Calculated properties

A pair made of a Si substitutional on Zr and a Ga substitutional on Zr in monoclinic zirconium(IV) oxide (space group #14) (charge 0, spin 1/2, about C1 symmetry, nucleus: O with 1 Si at 1.64 Å, 1 Ga at 2.04 Å and 1 Zr at 2.19 Å, 4.25 Å from the atom with the most spin) was studied in PBEsol on HSE06 geometries (remark: a lower, rearranged state exists), where its isotropic part of the ¹⁷O hyperfine tensor equals -3.29 MHz, its axial component of the ¹⁷O hyperfine tensor, (A∥ − A$_{iso}$)/2 equals -5.61 MHz, its ¹⁷O nuclear quadrupole coupling e²Qq/h equals 2.98 MHz and its ∫(ρ↑ − ρ↓) dV over the atom's Voronoi cell equals 0.034 electrons.

Within r2SCAN on HSE06 geometries, a pair made of an Y substitutional on Al and a Ga substitutional on Al in α-aluminum(III) oxide (charge -1, spin 1/2, about C1 symmetry, nucleus: O with 3 Al at 1.84 to 1.94 Å and 1 Ga at 1.94 Å, 1.94 Å from the atom with the most spin) (remark: this charge is never the stable one; in a test radical the isotropic part was over 25% off the all-electron value) is found to have an isotropic part of the ¹⁷O hyperfine tensor of -123 MHz and an axial component of the ¹⁷O hyperfine tensor, (A∥ − A$_{iso}$)/2 of -11.9 MHz.

A Co substitutional on Mg in B1 magnesium monoxide (charge +2, spin 1/2, about D3d symmetry, nucleus: O with 1 Co at 1.92 Å and 5 Mg at 2.13 to 2.36 Å, 1.92 Å from the atom with the most spin, mean of 6 alike) was studied in HSE06, where its isotropic part of the ¹⁷O hyperfine tensor equals -2.36 MHz, its axial component of the ¹⁷O hyperfine tensor, (A∥ − A$_{iso}$)/2 equals 9.04 MHz, its ¹⁷O nuclear quadrupole coupling e²Qq/h equals -6.52 MHz, its EFG asymmetry parameter η equals 0.12, its ∫(ρ↑ − ρ↓) dV over the atom's Voronoi cell equals -0.030 electrons and its l = 1 component of the spin population in the atom's PAW sphere equals -0.027 electrons.

Within PBEsol on HSE06 geometries, an Ag substitutional on Hf in ordered Hf$_{0.5}$Zr$_{0.5}$O$_{2}$ (space group #7) (polar orthorhombic phase, Hf and Zr in alternate (001) planes, charge +1, spin 1, about C1 symmetry, nucleus: O with 2 Zr at 2.10 to 2.11 Å, 1 O at 2.19 Å and 1 Hf at 2.67 Å, 4.67 Å from the atom with the most spin) (remark: a lower, rearranged state exists) is found to have an isotropic part of the ¹⁷O hyperfine tensor of -13.6 MHz, an axial component of the ¹⁷O hyperfine tensor, (A∥ − A$_{iso}$)/2 of -37.1 MHz, a ¹⁷O nuclear quadrupole coupling e²Qq/h of -7.74 MHz and a ∫(ρ↑ − ρ↓) dV over the atom's Voronoi cell of 0.474 electrons.

Within r2SCAN on HSE06 geometries, a pair made of an In substitutional on Ga and a Fe substitutional on Ga in beta-gallium sesquioxide (charge +1, spin 2, on the Ga site with 6 O at a mean 2.00 Å and the Ga site with 6 O at a mean 2.00 Å, about C1 symmetry, nucleus: O with 2 Ga at 1.84 Å and 1 Fe at 1.97 Å, 1.97 Å from the atom with the most spin) (remark: the ground state is unsure; in a test radical the isotropic part was over 25% off the all-electron value) is found to have an isotropic part of the ¹⁷O hyperfine tensor of -27.0 MHz and an axial component of the ¹⁷O hyperfine tensor, (A∥ − A$_{iso}$)/2 of -2.76 MHz.

A Cd substitutional on Si in α-quartz silicon(IV) oxide (charge +1, spin 3/2, about C1 symmetry, nucleus: O with 1 Si at 1.67 Å, with the most spin) was studied in HSE06 (remark: a lower, rearranged state exists), where its isotropic part of the ¹⁷O hyperfine tensor equals -23.1 MHz, its axial component of the ¹⁷O hyperfine tensor, (A∥ − A$_{iso}$)/2 equals -43.0 MHz, its ¹⁷O nuclear quadrupole coupling e²Qq/h equals -14.5 MHz, its EFG asymmetry parameter η equals 0.54, its ∫(ρ↑ − ρ↓) dV over the atom's Voronoi cell equals 0.944 electrons and its atomic s spin population ρ$_{s}$ (PAW sphere) equals 0.015 electrons.

A pair made of a missing O atom and a N substitutional on O in C-type yttrium sesquioxide (charge +2, spin 1/2, about C1 symmetry, nucleus: O with 4 Y at 2.24 to 2.34 Å, 3.23 Å from the atom with the most spin) was studied in HSE06, where its isotropic part of the ¹⁷O hyperfine tensor equals -1.69 MHz, its axial component of the ¹⁷O hyperfine tensor, (A∥ − A$_{iso}$)/2 equals -1.65 MHz, its ¹⁷O nuclear quadrupole coupling e²Qq/h equals -0.61 MHz, its EFG asymmetry parameter η equals 0.79, its ∫(ρ↑ − ρ↓) dV over the atom's Voronoi cell equals 0.009 electrons and its l = 1 component of the spin population in the atom's PAW sphere equals 0.008 electrons.

Within DD-PBE0 on HSE06 geometries, Ge on La's site next to a vacancy of La in hexagonal La2O3 (space group P-3m1) (charge -1, spin 1/2, about C1 symmetry, nucleus: O with 5 La at 2.59 to 2.88 Å and 3 O at 2.66 to 2.97 Å, with the most spin) (remark: this charge is never the stable one) is found to have an isotropic part of the ¹⁷O hyperfine tensor of -43.6 MHz, an axial component of the ¹⁷O hyperfine tensor, (A∥ − A$_{iso}$)/2 of -122 MHz, a ¹⁷O nuclear quadrupole coupling e²Qq/h of -14.7 MHz and a ∫(ρ↑ − ρ↓) dV over the atom's Voronoi cell of 0.834 electrons.

Ba on Hf's site next to Ti on Hf's site in monoclinic HfO2 (space group P21/c) (charge -3, spin 1/2, about C1 symmetry, nucleus: O with 3 Hf at 2.00 to 2.18 Å, 2.96 Å from the atom with the most spin) was studied in DD-PBE0 on HSE06 geometries, where its isotropic part of the ¹⁷O hyperfine tensor equals -5.01 MHz, its axial component of the ¹⁷O hyperfine tensor, (A∥ − A$_{iso}$)/2 equals -1.22 MHz, its ¹⁷O nuclear quadrupole coupling e²Qq/h equals 3.07 MHz and its ∫(ρ↑ − ρ↓) dV over the atom's Voronoi cell equals 0.007 electrons.

Within HSE06, P on Si's site next to P on Si's site in ZrSiO4 (space group I41/amd) (charge +1, spin 1/2, about Cs symmetry, nucleus: O with 1 Si at 1.61 Å and 2 Zr at 2.19 to 2.21 Å, 2.21 Å from the atom with the most spin, mean of 2 alike) (remark: this charge is never the stable one) is found to have an isotropic part of the ¹⁷O hyperfine tensor of 5.87 MHz, an axial component of the ¹⁷O hyperfine tensor, (A∥ − A$_{iso}$)/2 of -2.08 MHz, a ∫(ρ↑ − ρ↓) dV over the atom's Voronoi cell of 0.042 electrons, an atomic s spin population ρ$_{s}$ (PAW sphere) of -0.001 electrons and a l = 1 component of the spin population in the atom's PAW sphere of 0.003 electrons.

B on Si's site next to O on N's site in Si2N2O (space group Cmc21) (charge +1, spin 1/2, about C1 symmetry, nucleus: O with 2 Si at 1.61 to 1.66 Å, 2.73 Å from the atom with the most spin) was studied in DD-PBE0 on HSE06 geometries, where its isotropic part of the ¹⁷O hyperfine tensor equals -9.23 MHz, its axial component of the ¹⁷O hyperfine tensor, (A∥ − A$_{iso}$)/2 equals -3.58 MHz, its ¹⁷O nuclear quadrupole coupling e²Qq/h equals -5.61 MHz and its ∫(ρ↑ − ρ↓) dV over the atom's Voronoi cell equals 0.018 electrons.

Within DD-PBE0 on HSE06 geometries, a pair made of the F interstitial and a Li substitutional on Zn in indium gallium zinc oxide (space group #10) (Ga and Zn ordered in rows, charge +1, spin 3/2, about C1 symmetry, nucleus: O with 1 Ga at 1.89 Å and 2 Zn at 2.00 to 2.02 Å, 5.77 Å from the atom with the most spin) is found to have an isotropic part of the ¹⁷O hyperfine tensor of -19.7 MHz, an axial component of the ¹⁷O hyperfine tensor, (A∥ − A$_{iso}$)/2 of -26.2 MHz, a ¹⁷O nuclear quadrupole coupling e²Qq/h of -6.73 MHz and a ∫(ρ↑ − ρ↓) dV over the atom's Voronoi cell of 0.476 electrons.

An Y substitutional on Ge in α-quartz germanium(IV) oxide (charge +2, spin 3/2, about C1 symmetry, nucleus: O with 1 Ge at 1.79 Å, with the most spin) was studied in DD-PBE0 on HSE06 geometries (remark: a lower, rearranged state exists; a state with opposed spins is lower; the ground state is unsure), where its isotropic part of the ¹⁷O hyperfine tensor equals -16.3 MHz, its axial component of the ¹⁷O hyperfine tensor, (A∥ − A$_{iso}$)/2 equals -45.7 MHz, its ¹⁷O nuclear quadrupole coupling e²Qq/h equals -14.9 MHz and its ∫(ρ↑ − ρ↓) dV over the atom's Voronoi cell equals 0.997 electrons.

Within DD-PBE0 on HSE06 geometries, a pair made of a S substitutional on O and a S substitutional on O in wurtzite zinc monoxide (space group #186) (charge +1, spin 1/2, about Cs symmetry, nucleus: O with 4 Zn at 1.93 to 1.99 Å, 3.36 Å from the atom with the most spin, mean of 4 alike) (remark: this charge is never the stable one) is found to have an isotropic part of the ¹⁷O hyperfine tensor of -0.95 MHz, an axial component of the ¹⁷O hyperfine tensor, (A∥ − A$_{iso}$)/2 of -2.10 MHz, a ¹⁷O nuclear quadrupole coupling e²Qq/h of -0.65 MHz and a ∫(ρ↑ − ρ↓) dV over the atom's Voronoi cell of 0.011 electrons.

N on O's site next to N on O's site in HfSiO4 (space group I41/amd) (charge +1, spin 1/2, about C1 symmetry, nucleus: O with 1 Si at 1.62 Å and 2 Hf at 2.07 to 2.40 Å, 2.62 Å from the atom with the most spin) was studied in PBEsol on HSE06 geometries (remark: a lower, rearranged state exists), where its isotropic part of the ¹⁷O hyperfine tensor equals 0.39 MHz, its axial component of the ¹⁷O hyperfine tensor, (A∥ − A$_{iso}$)/2 equals -6.22 MHz, its ¹⁷O nuclear quadrupole coupling e²Qq/h equals -2.80 MHz and its ∫(ρ↑ − ρ↓) dV over the atom's Voronoi cell equals 0.039 electrons.

A pair made of a Mg substitutional on Ti and a Mg substitutional on Ti in rutile titanium(IV) oxide (charge -1, spin 1/2, about C1 symmetry, nucleus: O with 1 O at 1.32 Å, 2 Mg at 2.03 to 2.25 Å and 1 Ti at 2.56 Å, 1.32 Å from the atom with the most spin) was studied in PBEsol on HSE06 geometries (remark: this charge is never the stable one), where its isotropic part of the ¹⁷O hyperfine tensor equals -19.8 MHz, its axial component of the ¹⁷O hyperfine tensor, (A∥ − A$_{iso}$)/2 equals -67.6 MHz and its ∫(ρ↑ − ρ↓) dV over the atom's Voronoi cell equals 0.395 electrons.